First-principles data

Formula  Space group  Functional  Remark  Formation energy [eV atom⁻¹]
Ge4Ni7Pd  P-3m1  r2SCAN  -  -0.25
carbon diselenide  Cmce  HSE06  doubtful: it includes the strain energy of another functional's geometry  0.72
AlHfMg2  P4/mmm  MACE-MPA-0 (machine-learned potential)  -  -0.09
AgNi2Sc3  P4/mmm  mBEEF  -  -0.48
Al2Na2S3Se  C2  r2SCAN  -  -1.38
Bi3La6PTe2  C2/m  r2SCAN  -  -1.58
Ag3KO6Rb2  C2/m  r2SCAN+D4  doubtful: it includes the strain energy of another functional's geometry  -0.81
PtSe8Sn2Ti  Cm  LDA  doubtful: it includes the strain energy of another functional's geometry  -0.54
Ge3O4  Pbam  MS-PBEl  -  -1.23
NbZr2N  Immm  MACE-MPA-0 (machine-learned potential)  -  -0.82
As2Cd2GeP2Sn  C2  r2SCAN  -  -0.17
NaS2Tb  R-3m  rMS-RPBEl  doubtful: the cells may be in different spin or electronic states, so their differences needn't come from the stated change  -1.80